- ScZrPtPd, (110) film, about 9 Å thick: PBEsol unit cell dimension a 4.649 angstrom, b 6.574 angstrom, mean distance to the closest neighbouring atom 2.704 angstrom, separation of the outermost nuclei along the surface normal 7.289 angstrom
- CuHf3 [No. 123]: r²SCAN formation energy from the elements -0.07 eV per atom
- PtV [No. 123]: WC calculated E_gap 0.00 eV
- K3TeH [Pm-3m], Bi substituting for Te, 1 in 8: HSE06 (remark: doubtful: differences from other cells or methods may come from unequal k-meshes, smearings or other settings) largest local magnetic moment (spin contribution) 0.341 Bohr magnetons
- RbAuTe [P63/mmc], (11-20) surface, 7.0 Å film: MGGAC calculated E_gap 2.33 eV
- Sn4Se3SC4N4F4 [No. 6]: rev-vdW-DF2 atomic volume 20.2 Å3/atom
- gamma-InSe [No. 160], Zn_Se defect (site 2 of 2), 1-in-14 replacement: r2SCAN+D3(BJ) (remark: doubtful) total spin magnetic moment of the cell 0.250 Bohr magnetons, largest local magnetic moment (spin contribution) 0.018 Bohr magnetons
- HfPt7 [I4/mmm]: PET-OMat-S (machine-learned potential) Hill-averaged shear modulus GH 67.92 GPa, Hill-averaged Young's modulus 185.4 GPa, elastic constant C11 285.4 GPa, elastic constant C12 200.6 GPa, elastic constant C13 199.0 GPa, elastic constant C33 291.5 GPa
- Zr2TiAu [P4/mmm]: PBEsol DOS near EF (about ±0.4 eV) 0.882 states/eV per atom
- Sn2Ge9Si [No. 156], Sb_Ge defect (site 7 of 9), 1-in-36 replacement: PBEsol calculated HOMO-LUMO energy gap ΔEHL 0.000 eV
- Zn5RhY6 [No. 12], Au_Zn defect (next to 8 Y and 6 Zn), 1-in-15 replacement: BEEF-vdW (remark: doubtful: it includes the strain energy of another functional's geometry) substitution energy E_sub -0.85 eV
- NiCu3 [P-6m2], (11-20) surface, 7.5 Å film: HSE06 (remark: doubtful: the cells may be in different spin or electronic states, so their differences needn't come from the stated change) DOS near EF (about ±0.2 eV) 0.267 states/eV per atom, spin polarization around the Fermi energy -5.07 %, largest local magnetic moment (spin contribution) 1.044 Bohr magnetons
- InLiSe2 [No. 166], (10-10) surface, thickness t = 7.9 Å: LDA (remark: doubtful: it includes the strain energy of another functional's geometry) surface energy γ 0.87 J/m^2
- Ta2RuPt [C2/m], (001) surface, 14.5 Å film: PBEsol workfunction 4.36 eV
- Ti4O [Pmmm], neutral Ti vacancy (site 2 of 6), 30-atom cell: LDA (remark: doubtful: the average over energy may be far from the value at the Fermi level itself, and can even change the other way) DOS near EF (about ±0.4 eV) 0.853 states/eV per atom
- GaIn3Sb4 [No. 25], Sb_i^× defect, 32-atom cell, μi = μi(pure element): PBEsol (remark: doubtful) energy of formation 2.37 eV
- V2Mo2S5Te3 [No. 8], Sb_Te defect (site 3 of 3), 1-in-6 replacement: vdW-DF2 (remark: doubtful: it includes the strain energy of another functional's geometry) substitution energy E_sub 0.45 eV
- GaAuPt6 [No. 123], Li_Au defect, 1-in-4 replacement: PBEsol substitution energy E_sub -1.64 eV
- InMnCsCl6 [No. 149], (11-20) surface, thickness t = 6.5 Å: vdW-DF2 total magnetic moment per atom 0.56 μ_B/atom
- AlGaSSe2 [No. 9], V_Al^× defect, 30-atom cell, μi = μi(pure element): PBEsol energy of formation 4.24 eV
- GaSc2Te [No. 63], (110) surface, thickness t = 8.0 Å: PET-OMat-S (machine-learned potential) surface energy γ 1.13 J/m^2
- La3GeS2 [No. 71], (001) surface, thickness t = 18.8 Å: r2SCAN+SOC workfunction 2.08 eV
- PtCoSi [No. 216], (110) surface, thickness t = 9.6 Å: PBEsol workfunction 4.98 eV
- Al2Fe3Si [No. 194], (10-10) surface, thickness t = 12.4 Å: r2SCAN+rVV10 total magnetic moment per atom 0.99 μ_B/atom